rev-vdW-DF2 run on Sn2AsP (R3m, no. 160) finished: density = 5.10 g/cm3, decomposition energy (negative if stable) = 101 meV per atom, electronic density of states at the Fermi level N(EF) = 0.09 per eV per atom
r2SCAN run on W2TcAlSi5 (Fmm2, no. 42) finished: density = 8.72 g/cm3, decomposition energy (negative if stable) = 30 meV per atom, cohesive energy (E_coh) = 5.86 eV/atom, electronic density of states at the Fermi level N(EF) = 0.07 per eV per atom
r2SCAN run on Li2MgIrGe (R3m, no. 160) finished: density = 6.90 g/cm3, decomposition energy (negative if stable) = 29 meV per atom, cohesive energy (E_coh) = 3.58 eV/atom, electronic density of states at the Fermi level N(EF) = 0.16 per eV per atom
r2SCAN+rVV10 run on Sc3RhC4 (Immm, no. 71) finished: density = 5.15 g/cm3, decomposition energy (negative if stable) = 5 meV per atom, cohesive energy (E_coh) = 6.79 eV/atom, electronic density of states at the Fermi level N(EF) = 0.30 per eV per atom
r2SCAN run on LiMg4In (Amm2, no. 38) finished: density = 2.80 g/cm3, decomposition energy (negative if stable) = 40 meV per atom, cohesive energy (E_coh) = 1.91 eV/atom, electronic density of states at the Fermi level N(EF) = 0.33 per eV per atom
r2SCAN run on RbAc2CuSeS3 (Cmcm, no. 63) finished: density = 5.43 g/cm3, decomposition energy (negative if stable) = 15 meV per atom, cohesive energy (E_coh) = 4.78 eV/atom
r2SCAN run on Lu4RuIr (P4/mmm, no. 123) finished: density = 11.88 g/cm3, decomposition energy (negative if stable) = 74 meV per atom, cohesive energy (E_coh) = 5.69 eV/atom, electronic density of states at the Fermi level N(EF) = 0.44 per eV per atom
r2SCAN run on HfTaTc (I4mm, no. 107) finished: density = 14.39 g/cm3, decomposition energy (negative if stable) = 27 meV per atom, cohesive energy (E_coh) = 7.24 eV/atom, electronic density of states at the Fermi level N(EF) = 0.64 per eV per atom
r2SCAN run on CaZrO3 (R3c, no. 161) finished: density = 4.49 g/cm3, decomposition energy (negative if stable) = 12 meV per atom, cohesive energy (E_coh) = 6.84 eV/atom [observed: CaZrO3 (perovskite type, Pnma): density 4.621 g/cm³ (X-ray cell volume)]
r2SCAN run on PbPtO3 (Fd-3m) finished: density = 10.86 g/cm3, cohesive energy (E_coh) = 4.23 eV/atom, electronic density of states at the Fermi level N(EF) = 0.50 per eV per atom
r2SCAN run on Mg3Ga (P63/mmc, no. 194) finished: density = 2.96 g/cm3, decomposition energy (negative if stable) = 37 meV per atom, cohesive energy (E_coh) = 2.08 eV/atom, electronic density of states at the Fermi level N(EF) = 0.42 per eV per atom
r2SCAN run on BaGe5 (P6/mmm) finished: density = 6.06 g/cm3, cohesive energy (E_coh) = 3.68 eV/atom, electronic density of states at the Fermi level N(EF) = 0.322 per eV per atom
r2SCAN run on IrAsSe (Pmn21, no. 31) finished: density = 10.42 g/cm3, decomposition energy (negative if stable) = 27 meV per atom, cohesive energy (E_coh) = 4.76 eV/atom [observed: IrAsSe (pyrite-type derivative): density 10.97 g/cm³ (298 K, X-ray density)]
r2SCAN+rVV10 run on RbScCl4 (Cmcm) finished: density = 2.58 g/cm3, decomposition energy (negative if stable) = 53 meV per atom, cohesive energy (E_coh) = 4.16 eV/atom
r2SCAN run on HfRuP (Pnma, no. 62) finished: density = 11.52 g/cm3, decomposition energy (negative if stable) = -113 meV per atom, cohesive energy (E_coh) = 6.51 eV/atom, electronic density of states at the Fermi level N(EF) = 0.59 per eV per atom
r2SCAN+rVV10 run on Cs4AuBi3 (P21, no. 4) finished: density = 5.94 g/cm3, decomposition energy (negative if stable) = 34 meV per atom, cohesive energy (E_coh) = 2.33 eV/atom
r2SCAN+rVV10 run on YZrSb (I4/mmm, no. 139) finished: density = 6.64 g/cm3, decomposition energy (negative if stable) = 14 meV per atom, cohesive energy (E_coh) = 5.31 eV/atom, electronic density of states at the Fermi level N(EF) = 0.93 per eV per atom
r2SCAN+rVV10 run on K2Tl2SiTe4 (C2/c, no. 15) finished: density = 5.00 g/cm3, cohesive energy (E_coh) = 2.98 eV/atom
r2SCAN+rVV10 run on LiLaI2 (P-6m2, no. 187) finished: density = 5.65 g/cm3, cohesive energy (E_coh) = 3.49 eV/atom
r2SCAN+rVV10 run on CsN3 (C2/m, no. 12) finished: density = 3.64 g/cm3, decomposition energy (negative if stable) = 6 meV per atom, cohesive energy (E_coh) = 4.04 eV/atom [observed: CsN3 (I4/mcm): density 3.5 g/cm³ (approximate)]
r2SCAN run on Rb3TbCl6 (R3, no. 146) finished: density = 2.90 g/cm3, decomposition energy (negative if stable) = 25 meV per atom
r2SCAN+rVV10 run on Ca2SiSe4 (Pnma, no. 62) finished: density = 3.61 g/cm3, decomposition energy (negative if stable) = 8 meV per atom, cohesive energy (E_coh) = 4.41 eV/atom
r2SCAN run on zircon-type ScVO4 (I41/amd) finished: density = 3.78 g/cm3, decomposition energy (negative if stable) = -55 meV per atom, cohesive energy (E_coh) = 6.48 eV/atom [observed: density 3600 kg/m³, or 3.6 g/cm³]
r2SCAN+rVV10 run on Li2PtAu (I4/mmm, no. 139) finished: density = 12.19 g/cm3, decomposition energy (negative if stable) = 27 meV per atom, cohesive energy (E_coh) = 3.81 eV/atom, electronic density of states at the Fermi level N(EF) = 0.25 per eV per atom